- GeO2, Al migration by the interstitial mechanism, α-quartz, charge +3: RPA+ on r2SCAN's orbitals (remark: this method missed its lab check) E<sub>m</sub> along [0 0 1] 0.40 eV
- BaCu3O4 [Cmmm], neutral Cu vacancy, site 2c at 0.5 0 0.5, Cu-rich: DFT (r2SCAN) formation energy without structural relaxation 2.24 eV
- kesterite Ag2ZnSnTe4, samarium-on-silver substitution, Wyckoff site 2c, atomic coordinates 0, 0.5, 0.25: r2SCAN+rVV10 with HSE06 band edges (remark: further charges may be stable) ZPL energy for electron capture by the +1 charge state 0.52 eV, Franck–Condon shift for electron capture at charge +1 0.40 eV, mean phonon energy ħω for electron capture at q = +1 8 meV, S (Huang–Rhys, lower bound) for e⁻ capture at q = +1 53.3, configuration-coordinate crossing-point barrier for electron capture by the +1 charge state 0.01 eV
- K<sub>3</sub>VO<sub>3</sub>S [P2<sub>1</sub>/m, No. 11], S interstitial (S<sub>i</sub>): r2SCAN with HSE06 band edges ZPL energy for electron capture by the -1 charge state 0.63 eV, Franck–Condon shift for electron capture at charge -1 0.72 eV, mean phonon energy ħω for electron capture at q = -1 35 meV, S (Huang–Rhys, lower bound) for e⁻ capture at q = -1 20.4, configuration-coordinate crossing-point barrier for electron capture by the -1 charge state 0.00 eV
- NiRh<sub>2</sub>Se<sub>4</sub>(20-1) surface [C2/m, No. 12], Se-terminated, with Rh, Se and Ni beneath: DFT (r2SCAN) μ<sub>loc</sub> (topmost Ni atoms) 0.94 Bohr magnetons
- Gd2Ti2O7 [C2/m], (111) surface, ending in O over GdO: DFT (r2SCAN) position of filled surface states above the valence band edge 0.17 eV, average surface stress (f<sub>xx</sub> + f<sub>yy</sub>)/2 (positive in tension) 0.1 N/m
- 10H-zinc sulfide, S-site N (N<sub>S</sub>), 2b site (1/3, 2/3, 0.88): hybrid DFT (HSE06) (remark: further charges may be stable) (-1/+1) level relative to the valence band maximum 0.25 eV, (-1/+1) level's depth below the conduction band minimum 3.13 eV
- AgTaO<sub>3</sub> (silver tantalate) [R-3c, No. 167], self-localized electron: DFT (r2SCAN) (remark: no self-trapped carrier was found) self-trapping energy 0.00 eV
- Mg<sub>3</sub>Ta<sub>6</sub>O<sub>11</sub>(01-11) surface [P-3m1, No. 164], Ta<sub>4</sub>O<sub>5</sub>-terminated, with Mg beneath: DFT (r2SCAN) vacuum work function 2.84 eV
- α-tin monoxide [P4/nmm, No. 129], dilute Sn-site Nb (Nb<sub>Sn</sub>): r2SCAN+rVV10 (remark: with a chemical potential of 0.0 eV for the replaced atom) heat of solution with respect to the pure elemental solute 0.42 eV
- hafnon (hafnium silicate), complex of O-site N and antisite Si on the Hf sublattice (N<sub>O</sub>–Si<sub>Hf</sub>): hybrid DFT (HSE06) net spin magnetic moment m<sub>s</sub> at defect charge +3 0 Bohr magnetons, net spin magnetic moment m<sub>s</sub> at defect charge +1 0 Bohr magnetons, net spin magnetic moment m<sub>s</sub> at defect charge 0 1 Bohr magnetons, net spin magnetic moment m<sub>s</sub> at defect charge -1 0 Bohr magnetons, net spin magnetic moment m<sub>s</sub> at defect charge -2 1 Bohr magnetons, net spin magnetic moment m<sub>s</sub> at defect charge -3 0 Bohr magnetons
- zincblende Ge<sub>0.5</sub>Si<sub>0.5</sub>, O in an interstitial position (O<sub>i</sub>), under the most favorable growth conditions for the defect: r2SCAN with HSE06 band edges (remark: further charges may be stable) E<sub>f</sub>(q = 0, E<sub>F</sub> = E<sub>VBM</sub>) 2.30 eV, E<sub>f</sub>(q = -2, E<sub>F</sub> = E<sub>VBM</sub>) 5.25 eV